PBEsol ΔSCF on r2SCAN+rVV10 geometries predicts that a C atom (in C4H10AlO; bonded to H, O and 2 C) of reacted AlMe2(OiPr) (split into C4H10AlO (on Cu and O) and CH3 (on O)) on clean Cu2O(111) surface (adsorbed at a surface density of 0.81 × 10¹⁴ per cm²) (remark: not checked against measurements; another termination may be more stable; the surface is metastable, as it has a lower form; includes a rearrangement of the slab; other products may be lower) has a C 1s XPS chemical shift vs. C bonded to H, O and 2 C in gaseous dimethylaluminium isopropoxide of -0.15 eV.
HSE06 ΔSCF on r2SCAN+rVV10 geometries predicts that a C atom (bonded to 2 H, O and C) of intact adsorbed EtOH on Al2O3 (amorphous, bare surface) (adsorbed at a surface density of 0.90 × 10¹⁴ per cm²) (remark: not checked against measurements; one small patch, and a learned potential made the glass; at best metastable, as a reacted form is lower) has a core-level C 1s binding-energy shift relative to C bonded to 2 H, O and C in gaseous EtOH of 0.99 eV.